First-principles data

AlHg$_{2}$CuTe$_{4}$ (I-42m), (001) facet
functional: DFT (r2SCAN)
surface formation energy: 0.21 J m⁻²